Calculated properties

Pd8NbTi [No. 83], under 2 GPa / GGA-PBEsol / density of states within about 0.2 eV of the Fermi energy: 0.900 states/eV per atom
AgCuAl [Imma] / r²SCAN / V/N: 14.5 Å³/atom
C6H2Br2N2O [P212121], at 1 GPa / HSE12s / electron band mass: 2.99 m₀
AuCuCs2Cl6 [No. 139] / r²SCAN / hole effective mass mh* harmonically averaged over directions: 0.336 m₀ / Voigt–Reuss–Hill shear modulus: 9.41 GPa / Hill Young's modulus EH: 23.93 GPa / c11: 33.44 GPa / c12: 11.48 GPa
KSrBi [P4/nmm] / LAK / E_f: -0.71 eV per atom
MgSe2 [No. 194] / MACE-MPA-0 (machine-learned potential) (remark: doubtful: it includes the strain energy of another functional's geometry) / E_f: -0.33 eV per atom
LaB4C4 [No. 187], under biaxial strain of -1.2% in the (0001) plane / r²SCAN / density of states within about 0.2 eV of the Fermi energy: 0.374 states/eV per atom / strain energy Es: 6.824 meV/atom / mean biaxial stress (tension positive): -6.968 GPa
In2CdSiO6 [No. 146], R3 ordering, 62% unlike pairs / GGA-PBEsol / E_f: -1.81 eV per atom